| formula | system | functional | d_min(I_molecule–Cu_surface) [angstrom] | precursor Si height above the top non-hydrogen atom of the undisturbed layer [angstrom] | net Bader charge on the adsorbed molecule [e] |
|---|---|---|---|---|---|
| clean Cu(111) surface | SiH2I2 adsorbed on a full inhibitor layer of butanethiol (bound by BuSH → C4H9S* + ½ H2; 6.1 per nm²), less one molecule per cell,, 1.48 nm² surface unit cell | r2SCAN+rVV10 | 3.66 | -1.3 | -0.01 |